* VNbRu₂N₄ (Cm), biaxially strained by +2.4% in the (001) plane, cell otherwise fixed: DFT (PBE) average distance from each atom to its closest neighbor 2.070 Å, shortest Ru–neighbor distance in the first coordination shell 2.036 Å, d_max from Ru to its first coordination shell 2.411 Å
* Pt2PdIrSi4 (Pm): WC near-Fermi-level density of states (DOS, window half-width ≈ 0.2 eV) 0.239 states/eV per atom
* ordered In₀.₆₂₅Al₀.₃₇₅N (C2/m), biaxially strained by +1% in the (010) plane, cell otherwise fixed: DFT (r2SCAN) hole eff. mass (directional harmonic avg.) 0.699 m_e, strain energy E_s 3.249 meV per atom, mean in-plane stress (negative in compression) 4.998 GPa
* ZrHfCN (Cm), uniaxial strain ε = +1.6% along [100]: vdW-DF-cx calculated energy band gap 0.00 eV